Computed values

The band of the wag of CH2 bonded to two C (mixed with the twist of CH2 bonded to C and N; rock of CH2 bonded to C and N; the lower in wavenumber of 2 such; one mode per cell) at the reacting site after the step O-H* + SiMe3(NC4H8) → O-SiMe2(NC4H8)* + CH4 on SiO₂(101) (α-cristobalite, 4.9 single silanols/nm²) (1.6 nm² cell) was studied in GGA-PBEsol (remark: such values missed their lab check in r2SCAN+rVV10; the product may have lower forms), where its band position (harmonic approximation) equals 1217 cm⁻¹.